Calculated properties

a wurtzite-phase Zn0.67Mg0.33O (0001) layer between two grounded Hf-terminated HfN (111) contacts (monodomain ordered-alloy slab of 8 cation planes, minority cations forming zigzag chains, NaCl-structure HfN strained to be commensurate with the slab) was studied in PBEsol with a finer k-mesh on r2SCAN+rVV10 geometries (remark: the same calculation in r2SCAN+rVV10 missed its lab check; an interface reacted; carriers spilled into the film in r2SCAN+rVV10, so barriers and fields reflect a pinned band edge, not the interface; includes any change in the interface's bonding), where its change in the interfacial barrier EC − EF on ferroelectric switching (P away from minus toward the electrode) equals 0.73 eV.
The reaction Si-Si + H2S → Si-SH + H-Si of one molecule with one Si-Si bond in hydrogenated amorphous silicon carbide (SiC:H) with 42% H (modelled as Si40C44H60) (at one 2.47 Å bond picked as typical, with the attacked Si bonded to 3 C and 1 Si, and the leaving Si to 3 C and 1 Si at angles of 101°, 110° and 119° to the bond, in the product) was studied in r2SCAN+rVV10 (remark: the glass is a bond-switching model), where its distance d between the Si at the site of attack and the leaving Si equals 3.60 angstrom, its d(Si–S) between the attacked atom and the S from the molecule equals 2.14 angstrom, its distance between the S of the molecule and the transferred H equals 2.20 angstrom and its r(leaving Si···transferred H) equals 1.47 angstrom.
Within RPBE ΔSCF on r2SCAN+rVV10 geometries, a surface Cu atom (bonded to 9 Cu, and to C of the adsorbate; 0.2 Å above the adsorbate-free surface's top heavy atom; one of 2 alike) beside intact adsorbed tricarbonyl(1,3-cyclohexadiene)ruthenium on clean Cu(111) (adsorbed at a surface density of 1.14 × 10¹⁴ per cm²) (remark: its lab check passed, but had no case like this; partly dissociated, with a bond stretched by over 18%; at best metastable, as a reacted form is lower) is found to have a Cu 2p3/2 core-level binding energy (CLBE, Fermi-level reference, aligned to one measured peak) of 932.89 eV and a ΔEB(Cu 2p3/2) relative to the substrate line of 0.08 eV.
Within r2SCAN+rVV10, a gain peak (mostly the O-H stretch of OH bonded to Hf; the 3rd highest in wavenumber of 3 such) in the infrared difference spectrum (after less before, reacting groups only, field normal to the surface, 20 cm-1 line width) of the step O-Hf(C5H5)(OH)2* + H2O → O-Hf(OH)3* + CpH (earlier: HfCp(NMe2)3 binds at O-H and loses NMe2 as HNMe2, then H2O replaces the grafted group's NMe2 with OH, releasing HNMe2 (twice)) on OH-terminated α-cristobalite SiO2(101) with 4.9 single Si-OH groups per nm² (cell area 1.6 nm²) (remark: not checked against measurements; the product may have lower forms) is found to have a per-cell gain in infrared absorption intensity, given as that of one equally tall line of 14 km/mol.